DFT results

Crystal  Space group  Case  Method  Result  observed
Co3MnSe4  P-3m1  -  r2SCAN+rVV10  largest site-resolved magnetic moment 4.18 μ_B; spontaneous magnetization 0.78 T; unsigned degree of spin polarisation at E_F 41 %; ferromagnetic stabilization energy relative to the lowest competing magnetic order 7 meV per magnetic atom  -
Ta12CrAl5C6  P-62m  -  PBEsol  largest site-resolved magnetic moment 1.16 μ_B; spontaneous magnetization 0.03 T; unsigned degree of spin polarisation at E_F 15 %; ferromagnetic stabilization energy relative to the lowest competing magnetic order 4 meV per magnetic atom  -
monoclinic Y2ZnTi2S7  C2/m  -  r2SCAN  crystallographic density D_x 4.08 g/cm3; E_coh per atom 5.05 eV atom⁻¹  -
hexagonal MoRu3  P-6m2  -  r2SCAN  bulk modulus B 315 GPa  -
monoclinic SrCuZnF7  P2_1/m  -  r2SCAN  magnetic moment per atom 0.00 Bohr magnetons per atom  -
tetragonal VCrZn  P4/nmm  -  r2SCAN  magnetic moment per atom 0.00 Bohr magnetons per atom  -
rhombohedral Ti15Mo6Al7  R-3  -  PBEsol  enthalpy of formation -0.28 eV atom⁻¹  -
As2Se3  P21/m  -  r2SCAN+D4  shear modulus μ 16 GPa; modulus of elasticity 38 GPa  As2Se3 (amorphous): shear modulus 8 GPa; As2Se3 (amorphous, glass): Young's modulus 18.3 GPa
Ni4Mn3Fe2Si3O16  R3m  -  r2SCAN  shear modulus μ 83 GPa; modulus of elasticity 219 GPa  -
tetragonal AgNiF4  I4_1md  -  r2SCAN  V/N 12.6 Å3/atom  -
tetragonal FePd2Be2  I4/mmm  -  a learned potential, on a structure that the potential relaxed and DFT didn't  mean atomic volume of the structure optimised with a machine-learned potential and not with DFT 12.33 Å3/atom; E_f (MLIP energy and geometry, not DFT-relaxed) -0.077 eV atom⁻¹; MLIP energy above competing phases (MLIP-relaxed structure, no DFT relaxation) 428 meV per atom  -
hexagonal Sr3SnO4  P6_3mc  -  r2SCAN  magnetic moment per atom 0.00 Bohr magnetons per atom  -
monoclinic molybdenum(V) oxide  C2/c  -  PBE0  theoretical minimum vertical gap between the valence and conduction bands 2.06 eV; crystallographic density D_x 4.29 g/cm3  -
(103)-oriented tetragonal Mn2CuZn surface  P4mm  -  r2SCAN  surface energy γ 1.69 J/m2  -
Ag2TeO2  P21  -  r2SCAN+rVV10  enthalpy of formation -0.63 eV atom⁻¹  -
tetragonal FePd2Be3  P4/mmm  double counting: fixed, bands: r2scan, kelvin: 600  r2SCAN+DMFT at 600 K with a fixed double counting  magnetic-ion share of the DMFT DOS at the gap edge where that share is smaller (0 if gapless or if a wide band sets the gap) 0.00 %  -